Within harmonic transition-state theory on RPBE//rev-vdW-DF2, the reaction Ru(C2H5)Cp(CO)2* → RuCp(CO)2* + C2H5* on Ru(0001) precovered with 10.1 O per nm² (1.59 nm² cell) (remark: may be too fast, as any rise to the separated fragments isn't counted; the reactant is unbound in this method, so this means little) is found to have a log10 of the forward rate constant in s⁻¹ (200 °C) of 13.0, a log10 of the forward rate constant in s⁻¹ (300 °C) of 13.1 and a log10 of the forward rate constant in s⁻¹ (400 °C) of 13.1.
MoBr2(ads) → MoBr(ads) + Br(ads) on the Mo(111) surface was studied in harmonic transition-state theory on optB88-vdW//rev-vdW-DF2 (remark: the same calculation in rev-vdW-DF2 missed its lab check on barriers; the saddle is mainly another motion than the bond's breaking), where its log10 of the forward rate constant in s⁻¹ (200 °C) equals 10.2, its log10 of the forward rate constant in s⁻¹ (300 °C) equals 10.6, its log10 of the forward rate constant in s⁻¹ (400 °C) equals 10.9 and its log10 of the backward rate constant in s⁻¹ (300 °C, per site at unit coverages) equals 8.9.